cesium vanadium chloride (CsVCl6) (space group F-43m) | PBEsol | energy per atom referenced to the R-3m structure -8.02 meV per atom
palladium(II) selenide (space group P63mc) | r2SCAN (remark: doubtful: it includes the strain energy of another functional's geometry) | energy per atom referenced to the R-3m structure 123.2 meV per atom
CuPt-ordered InGaSb2 | PBEsol+D3 (remark: doubtful: it includes the strain energy of another functional's geometry) | energy per atom referenced to the R-3m structure -87.09 meV per atom
selenium disulfide (space group P63/mmc) | HSE06+D3(BJ) (remark: doubtful: it includes the strain energy of another functional's geometry) | energy per atom referenced to the R-3m structure 328.0 meV per atom
boron monosulfide (space group P63mc) | HSE06 (remark: doubtful: it includes the strain energy of another functional's geometry) | energy per atom referenced to the R-3m structure 1017 meV per atom
Au2Ag3 (space group P2/m) | SCAN (remark: doubtful: it includes the strain energy of another functional's geometry) | energy per atom referenced to the R-3m structure -11.15 meV per atom
MgCdCl2 (space group P63/mmc) | vdW-DF-C09 | energy per atom referenced to the R-3m structure 0.22 meV per atom
zirconium ditelluride (space group P63/mmc) | r2SCAN (remark: doubtful: it includes the strain energy of another functional's geometry) | energy per atom referenced to the R-3m structure 107.2 meV per atom
cobalt chloride (space group Fm-3m) | r2SCAN+SOC (remark: not the ground state; doubtful: it includes the strain energy of another functional's geometry) | energy per atom referenced to the R-3m structure 384.6 meV per atom
Cs2O (space group Pnma) | PBEsol | energy per atom referenced to the R-3m structure 67.99 meV per atom
1T-nickel ditelluride | HSE06 (remark: doubtful: it includes the strain energy of another functional's geometry) | energy per atom referenced to the R-3m structure -22.48 meV per atom
tin antimonide (SnSb3) (space group Pmm2) | SevenNet-0 (machine-learned potential) | energy per atom referenced to the R-3m structure 7.27 meV per atom
magnesium germanide (MgGe2) (space group P6/mmm) | RPA@r2SCAN (remark: doubtful: it includes the strain energy of another functional's geometry) | energy per atom referenced to the R-3m structure 206.4 meV per atom
ZnSe (space group P63/mmc) | LDA (remark: doubtful: it includes the strain energy of another functional's geometry) | energy per atom referenced to the R-3m structure 137.4 meV per atom
silver bismuth telluride (space group R-3m), started as P-3m1 | PET-OMAD-S (machine-learned potential) | energy per atom referenced to the R-3m structure 0.00 meV per atom
Au2Cu3 (space group Fdd2) | EAM (force field) | energy per atom referenced to the R-3m structure -23.70 meV per atom